DFT results

When a neutral phosphorus interstitial in Rh2SrP2 in I4/mmm, no. 139 (25-atom cell) is calculated with optB86b-vdW, the density of states within about 0.4 eV of the Fermi level is 0.636 states/eV per atom. When Au2Pd3Cr in P2/m, no. 10 is calculated with PBEsol, the density of states within about 0.4 eV of the Fermi level is 0.899 states/eV per atom and the largest spin moment on one atom is 3.192 μB. We ran r2SCAN on PtPu in Cmcm, no. 63 and found that its density of states within about 0.4 eV of the Fermi level is 1.592 states/eV per atom, its spin polarisation near the Fermi level is 69.73 % and its largest spin moment on one atom is 5.078 μB. We ran PBEsol on a lanthanum substitutional on yttrium (next to 4 Pt and 8 Si) in PtY2Si3 in Fmmm, no. 69 (1 in 8) and found that its density of states within about 0.4 eV of the Fermi level is 0.368 states/eV per atom. When Co substituting for In in Pd3In in Pm-3m (1 in 8) is calculated with AM05 (remark: doubtful: a missing or small moment may come from starting with too little spin, or none), the density of states within about 0.4 eV of the Fermi level is 0.944 states/eV per atom. When a neutral vacancy on the titanium sublattice (site 3 of 5) in Ti5WC4Si2 in P3m1, no. 156 (48-atom cell) is calculated with PBEsol, the density of states within about 0.4 eV of the Fermi level is 0.304 states/eV per atom. When T2-phase Ta5B2Ge is calculated with MN12-L, the density of states within about 0.4 eV of the Fermi level is 0.311 states/eV per atom. When SnMoS4 in Pmmn, no. 59 is calculated with PBEsol, the density of states within about 0.4 eV of the Fermi level is 0.433 states/eV per atom.